{"formula": "NdMg2(110) [Fd-3m] contact to beryllium sulfide (110) [F-43m]", "xc": "r2SCAN+rVV10 with HSE06 band edges", "remark": "this method failed a lab check: a barrier's change between two metals on one substrate; 4f levels left out", "n-type Schottky barrier [eV]": 1.23, "p-type Schottky barrier [eV]": 2.85}
{"formula": "titanium nitride (001)/calcium tungstate (112) stack", "xc": "r2SCAN+rVV10 with HSE06 band edges", "n-type Schottky barrier [eV]": 0.570}
{"formula": "gold(100) [Fm-3m] contact to manganese dioxide (100) [P42/mnm]", "xc": "r2SCAN+rVV10 with HSE06 band edges", "remark": "this method failed a lab check: a barrier's change between two metals on one substrate", "n-type Schottky barrier [eV]": 0.353, "p-type Schottky barrier [eV]": 1.42}
{"formula": "gold(111) [Fm-3m] contact to zinc silicon nitride (010) [Pna21], lattice match 2", "xc": "r2SCAN+rVV10 with HSE06 band edges", "remark": "this method failed a lab check: a barrier's change between two metals on one substrate", "n-type Schottky barrier [eV]": 2.62, "p-type Schottky barrier [eV]": 2.26}
{"formula": "P6/mmm TaB2(10-12) on Fm-3m CdF2(110), fit 2", "xc": "r2SCAN+rVV10 with HSE06 band edges", "remark": "this method failed a lab check: a barrier's change between two metals on one substrate", "n-type Schottky barrier [eV]": 0.00970, "p-type Schottky barrier [eV]": 5.21}
{"formula": "I4/mmm TiAl3(112) on 4H SiC(11-20)", "xc": "r2SCAN+rVV10 with HSE06 band edges", "remark": "this method failed a lab check: a barrier's change between two metals on one substrate", "n-type Schottky barrier [eV]": 1.64, "p-type Schottky barrier [eV]": 1.50}
{"formula": "Ti3InN(100) [Pm-3m] contact to magnesium germanium phosphide (001) [I-42d]", "xc": "r2SCAN+rVV10 with HSE06 band edges", "remark": "this method failed a lab check: a barrier's change between two metals on one substrate", "n-type Schottky barrier [eV]": 1.17, "p-type Schottky barrier [eV]": 0.920}
{"formula": "palladium(001)/Sr-terminated strontium hafnate (101) stack", "xc": "r2SCAN+rVV10 with HSE06 band edges", "n-type Schottky barrier [eV]": 3.15}